First-principles data

Formula  Symmetry  Case  Method  Result
C4H5BrN2O  #2  -  HSE06+D3(BJ)  calculated minimum direct energy gap 5.234 eV; hole effective mass (harmonic mean over directions) 3.083 mₑ
ScInS2  P63/mmc  -0.5% biaxial strain in the (10-10) plane  MGGAC  calculated minimum direct energy gap 1.838 eV